Ga<sub>4</sub>Se<sub>3</sub>S (Pmn2<sub>1</sub>, orthorhombic), neutral V<sub>S</sub> center, 32-atom cell, from the pure elements by rVV10 -> defect formation energy 3.0 eV